DFT results

amorphous 4:2:3 indium-gallium-zinc oxide, Ga atom (bonded to 5 O; 3.75 Å from the defect) at an O vacancy (charge +2; the missing O was bonded to 1 In, 1 Ga and 1 Zn; nearest metals Zn at 2.0 Å, Ga at 2.5 Å, In at 2.5 Å, Zn at 3.2 Å and Ga at 3.6 Å) by HSE06 on r²SCAN geometries (remark: such values missed their lab check; a learned potential made the glass) => quadrupole coupling C_Q of ⁷¹Ga -17.9 MHz